Computed values

- InGaAlN$_3$(0 1 0) slab (Cm, monoclinic), 9.7 Å film: HSE06@PBE calculated minimum direct band gap 2.476 eV